r2SCAN + SOC run on LiH2PO4 in Pna21, holes (remark: The holes are so heavy that they may hop rather than move in bands, which the calculation assumes) finished: 300 K Seebeck coefficient when doped to 1e+18 carriers per cubic centimeter = 780 uV/K, 300 K Seebeck coefficient when doped to 1e+19 carriers per cubic centimeter = 582 uV/K, 300 K Seebeck coefficient when doped to 1e+20 carriers per cubic centimeter = 383 uV/K, 300 K Seebeck coefficient when doped to 1e+21 carriers per cubic centimeter = 185 uV/K
HSE06 + SOC run on orthorhombic magnesium telluromolybdate (MgMoTeO6) in P21212, n-type conduction finished: 300 K Seebeck coefficient when doped to 1e+18 carriers per cubic centimeter = -649 uV/K, 300 K Seebeck coefficient when doped to 1e+19 carriers per cubic centimeter = -452 uV/K, 300 K Seebeck coefficient when doped to 1e+20 carriers per cubic centimeter = -257 uV/K, 300 K Seebeck coefficient when doped to 1e+21 carriers per cubic centimeter = -90 uV/K